{"compound": "Ca2PdCuAl4", "space_group": "Amm2", "system": "V_{Al}^{0} (12-fold site), 32-atom cell", "method": "HSE06 hybrid DFT", "DOS within ~0.4 eV of EF [states/eV per atom]": 0.359}
{"compound": "WRh3Al2", "space_group": "P4/mmm", "system": "(110) surface, 12.1 Å film", "method": "r2SCAN meta-GGA", "DOS within ~0.2 eV of EF [states/eV per atom]": 0.388}
{"compound": "Sc6AlSn", "space_group": "P4/mmm", "system": "Cd substituting for Sn, 1 in 4", "method": "r2SCAN meta-GGA", "energy of substitution [eV]": 1.11}
{"compound": "RbClF", "space_group": "I4/mmm", "method": "r2SCAN meta-GGA", "remark": "doubtful", "orientationally averaged effective hole mass (harmonic average) [m₀]": 3.676}
{"compound": "Hf2B3", "space_group": "Cmcm", "system": "(100) surface plane, 5.2 Å film", "method": "r2SCAN meta-GGA", "DOS within ~0.2 eV of EF [states/eV per atom]": 0.515}
{"compound": "ruthenium(III) iodide", "space_group": "P-31m", "system": "two-dimensional structure, 2 layers", "method": "DFT-LDA", "DOS within ~0.2 eV of EF [states/eV per atom]": 1.256, "largest single-site spin moment (m_max) [Bohr magnetons]": 0.001}
{"compound": "Sr6ZnBi2", "space_group": "P-62m", "method": "GGA-PBEsol", "formation energy from the elements [eV atom⁻¹]": -0.55}
{"compound": "ordered In0.6Al0.4P", "space_group": "C2/m", "system": "(110) surface plane, 14.1 Å film", "method": "SOGGA", "DOS within ~0.2 eV of EF [states/eV per atom]": 0.380}
{"compound": "nickel oxide", "space_group": "R-3m", "system": "Te_{Ni}, 1 in 14", "method": "HSE06 hybrid DFT", "remark": "doubtful: it includes the strain energy of another functional's geometry", "energy of substitution [eV]": 8.18}
{"compound": "tellurium", "space_group": "Pm-3m", "system": "(311) surface plane, 10.5 Å film", "method": "HSE06 hybrid DFT", "DOS within ~0.2 eV of EF [states/eV per atom]": 0.379}
{"compound": "InSbSe3", "system": "two-dimensional structure", "method": "r2SCAN meta-GGA", "remark": "doubtful", "conduction band minimum below the vacuum level [eV]": 4.50}
{"compound": "W4Pt5Cu", "space_group": "P4/mmm", "system": "(110) surface plane, 7.7 Å film", "method": "HISS", "DOS within ~0.2 eV of EF [states/eV per atom]": 0.485}
{"compound": "Y6In2NO", "space_group": "Fm-3m", "system": "V_{In}^{0}, 40-atom cell, from the pure elements", "method": "GGA-PBEsol", "E_form [eV]": 4.09}
{"compound": "Ta3Ir3RuAl", "space_group": "I4/mmm", "method": "TM", "DOS within ~0.4 eV of EF [states/eV per atom]": 0.692}
{"compound": "anatase TiO2", "space_group": "I41/amd", "system": "(110) surface, 5.3 Å film", "method": "LAK", "conduction band minimum below the vacuum level [eV]": 4.25, "experiment": "TiO2 (anatase, I41/amd): electron affinity 4.1 eV (conduction band minimum relative to vacuum)"}
{"compound": "lead titanate", "space_group": "C2/c", "system": "S_{O} (site 2 of 3), 1 in 24", "method": "GGA-PBEsol", "theoretical maximum bandgap in the neighbourhood of the Fermi energy [eV]": 2.678, "theoretical E_LUMO − E_HOMO [eV]": 2.678}